Crystal & Case & Theory & Remark & Decadic logarithm of the uptake rate ratio r(Cu(111))/r(SiO2) at 150 °C & Decadic logarithm of the uptake rate ratio r(Cu(111))/r(SiO2) at 250 °C \\
\hline
pair of bare Cu(111) and, as its reference, amorphous SiO2 with 4.1 OH/nm² & initial uptake of tetraisopropoxohafnium after the inhibitor butanethiol (100 Pa; a layer with a one-molecule gap in each cell wherever it stays), precursor partial pressure 10 Pa & transition-state theory on optB88-vdW//r2SCAN+rVV10 (no better than guessing on published processes) & r2SCAN+rVV10 missed its lab check on sticking probabilities; first steps on ideal surfaces, not a film's selectivity; one patch of a glass that a learned potential made; the slab has a lower form; this approach missed its lab check on selectivity; uptake on Cu(111) may be too high & -14.8 & -13.5 \\